compound & symmetry & theory & remark & E$_{mix}$ (ref. Sr$_3$SnO and Sr$_3$SiO, both Pm-3m) [meV atom⁻¹] \\
\hline
cubic Sr$_6$SnSiO$_2$ & No. 225 & r²SCAN0 & doubtful: it includes the strain energy of another functional's geometry & 4.647 \\